Calculated properties

Within DFT (PBEsol), neutral carbon on the iodine site in Ba2CI2N2 (space group C2/m, monoclinic) (28 atoms/cell) is found to have a total magnetic moment per cell of 3 μ_B and a maximum site-projected spin moment of 2.302 μ_B. Within DFT (PBEsol), Ru substituting for Ag (site 2 of 2) in Ag2ZnSiO4 (space group Pc) (12.5% Ru) is found to have a total magnetic moment per cell of 3 μ_B and a maximum site-projected spin moment of 1.819 μ_B. Substitutional antimony on the selenium site (site 4 of 6) in a sheet of Hf4S4Se6Zr (8.33% Sb-doped) was studied in hybrid DFT (HSE06) (remark: doubtful), where its total magnetic moment per cell equals 0.000 μ_B and its maximum site-projected spin moment equals 0.000 μ_B. A neutral Se-on-Ga antisite (site 6 of 7) in Ga7AlSe8 (space group P3m1) (48-atom cell) was studied in r2SCAN+D3(BJ), where its total magnetic moment per cell equals 1 μ_B and its maximum site-projected spin moment equals 0.317 μ_B. Within BEEF-vdW, neutral calcium on the rubidium site in rubidium calcium nickel fluoride Rb2CaNiF6 (space group Fm-3m, cubic) (30 atoms/cell) is found to have a total magnetic moment per cell of 5 μ_B and a maximum site-projected spin moment of 1.628 μ_B. Within MVS, Bi substituting for Sn in Cd2SnGeP4 (space group I-4) (1 in 4) (remark: doubtful) is found to have a total magnetic moment per cell of 0.161 μ_B and a maximum site-projected spin moment of 0.010 μ_B. N substituting for O in MgHOF (space group Pnma) (1 in 8) was studied in DFT (r2SCAN), where its total magnetic moment per cell equals 1 μ_B and its maximum site-projected spin moment equals 0.593 μ_B. Within vdW-DF-cx, neutral aluminum on the antimony site (site 1 of 3) in Al5As3InSb3 (space group P3m1, trigonal) (36 atoms/cell) (remark: doubtful: the moment doesn't fit the electron count, so bands are partly filled on this k-mesh) is found to have a total magnetic moment per cell of 0.667 μ_B and a maximum site-projected spin moment of 0.195 μ_B.